{"formula": "gas-phase reaction CH3C(O)OH + Si(NH2)(OSiH3)3 → NH3 + Si(OSiH3)3(OC(O)(CH3))", "case": "second reactant: a molecular model of an amino group on oxide; surface modeled: silicon oxynitride", "xc": "ωB97X-D3(BJ)", "reaction entropy at 298 K and 1 bar [J/(mol K)]": -46.2, "zero-point contribution to the reaction enthalpy [kJ/mol]": -1.1}
{"formula": "the gas-phase silylation MoO2Cl2 + SiH4 → MoO2(SiH3)Cl + HCl", "xc": "ωB97X-D3(BJ)", "remark": "a species has a lower, rearranged form", "reaction entropy at 298 K and 1 bar [J/(mol K)]": 19.2, "zero-point contribution to the reaction enthalpy [kJ/mol]": -3.7}
{"formula": "gas-phase oxidative addition of NH₃ to RhCl(PF₃) to form RhH(NH₂)Cl(PF₃)", "xc": "ωB97X-D3(BJ)", "remark": "a species has a lower, rearranged form", "reaction entropy at 298 K and 1 bar [J/(mol K)]": -152.8, "zero-point contribution to the reaction enthalpy [kJ/mol]": 2.4}
{"formula": "the gas-phase ligand exchange Ta(CH3)3Cl2 + SiH2Cl2 → Ta(CH3)2Cl3 + SiH2ClCH3", "xc": "ωB97X-D3(BJ)", "reaction entropy at 298 K and 1 bar [J/(mol K)]": 4.4, "zero-point contribution to the reaction enthalpy [kJ/mol]": 4.2}
{"formula": "gas-phase silylation Si(CH3)3(N(CH3)2) + Si2H6 → CH3N(CH3)Si(CH3)2SiH3 + SiH3CH3", "xc": "ωB97X-D3(BJ)", "reaction entropy at 298 K and 1 bar [J/(mol K)]": 4.7, "zero-point contribution to the reaction enthalpy [kJ/mol]": 0.8}
{"formula": "gas-phase reaction Ru(dmbd)(CO)2 + C6H5OH → RuH(OC6H5)(dmbd)(CO)2", "case": "second reactant: a molecular model of a phenolic hydroxyl; surface modeled: an oxidised carbon mask, or a resist; dmbd: 2,3-dimethylbutadiene", "xc": "ωB97X-D3(BJ) (ωB97X-V for some structures)", "reaction entropy at 298 K and 1 bar [J/(mol K)]": -176.2, "zero-point contribution to the reaction enthalpy [kJ/mol]": -6.3}
{"formula": "gas-phase protolysis Ru(C2H5)Cp(CO)2 + CH3OH → Ru(C2H5)(CH3O)(CO)2 + CpH", "xc": "ωB97X-D3(BJ)", "reaction entropy at 298 K and 1 bar [J/(mol K)]": 22.0, "zero-point contribution to the reaction enthalpy [kJ/mol]": -4.4}
{"formula": "gas-phase reaction Al(CH3CH(CH3)O)(CH3)2 + Si(O)(OSiH3)3 → Al(CH3CH(CH2)O)(CH3)2 + Si(OH)(OSiH3)3", "case": "second reactant: a molecular model of a non-bridging oxygen, which is an Si-O radical; surface modeled: silica", "xc": "ωB97X-D3(BJ)", "remark": "the pair has a much lower bound form, so the molecule may stay on the site instead", "reaction entropy at 298 K and 1 bar [J/(mol K)]": -9.1, "zero-point contribution to the reaction enthalpy [kJ/mol]": -7.9}